Simulation summary

an O vacancy with added N near the interface of Al2O3 on Ga-terminated GaAs(001), 0.1 Å into the amorphous Al2O3 from interface 1, the upper cation-terminated (001) face of GaAs against Al2O3 by HSE06 (remark: one site in one model; shallow levels aren't counted) => preferred charge state in the p-type limit (Fermi level at the GaAs VBM) 0.00 e, stable charge q at the GaAs conduction-band edge Fermi level position -1 e